First-principles data

Compound & Symmetry & Functional & Result \\
\hline
Ba$_{3}$Pd$_{3}$Zn$_{8}$ & Immm, No. 71 & r²SCAN & states at the Fermi level 0.47 per eV per atom \\
NpCu$_{4}$Al$_{8}$ & I4/mmm, No. 139 & r²SCAN & mean Bader charge (Np) 1.00 e; mean Bader charge (Cu) -1.40 e; mean Bader charge (Al) 0.57 e \\
Mg$_{2}$Rh$_{5}$CuSi$_{2}$ & P4/mbm, No. 127 & r²SCAN & interband ε2 (0.5 eV) 83; interband ε2 (0.75 eV) 51; interband ε2 (1 eV) 26; interband ε2 (1.25 eV) 23; interband ε2 (1.5 eV) 22; interband ε2 (2 eV) 15 \\
BaMnSbF & P4/nmm, No. 129 & r2SCAN+rVV10 & mean Bader charge (Ba) 1.55 e; mean Bader charge (Mn) 0.67 e; mean Bader charge (Sb) -1.35 e; mean Bader charge (F) -0.86 e \\